DFT results

| compound | space group | system | theory | remark | result |
|---|---|---|---|---|---|
| Mg2C | Fm-3m | Pd substituting for Mg, 3.85% Pd | PBEsol | doubtful: the moment doesn't fit the electron count, so bands are partly filled on this k-mesh | total spin moment ms of the cell 1.331 μB; maximum local spin moment 0.233 μB |
| La3NTe3 | C2/m, no. 12 | phosphorus replacing tellurium (P(Te)) (next to 5 La and 1 Te), dopant: P, 8.33% | BEEF-vdW | - | total spin moment ms of the cell 0.999 μB; maximum local spin moment 0.197 μB |
| BaSb2B2O7 | R32, no. 155 | hafnium replacing antimony (Hf(Sb)), substitution level 1/8 | r2SCAN+D3(BJ) | doubtful: the moment doesn't fit the electron count, so bands are partly filled on this k-mesh | total spin moment ms of the cell 0.778 μB; maximum local spin moment 0.013 μB |
| SrTa4O11 | P6322 | P substituting for O (site 2 of 3), 1 in 22 | PBEsol+SOC | - | total spin moment ms of the cell 1.006 μB; maximum local spin moment 0.337 μB; maximum absolute m_orb over all atomic sites 0.010 μB |